Formula & Space group & Case & Functional & Result \\
\hline
W4As3Te2I3 & #6 & at the lattice parameters of W4As3Te2Br3 & optB86b-vdW & N(E) within ~0.4 eV of E_F 0.499 states/eV per atom \\
SnSi5 & #44 & at p = 0.5 GPa & PBE0@PBE & calculated direct gap E_g,dir 1.764 eV \\
ordered Mg0.5Hg0.5Te5 & #12 & - & PW91 & calculated VBM–CBM gap 0.00 eV \\
W2MoSi4Ge2 & #5 & - & GGA-PBE & smallest first-neighbour distance of tungsten 2.595 Å; longest W–neighbour distance in the first coordination sphere 2.749 Å \\